At the DFT (PBE) level, tetragonal thallium indium ditelluride in I4/mcm (+3% [100]/[001] shear strain) shows a conduction-band effective mass of 0.17 m₀.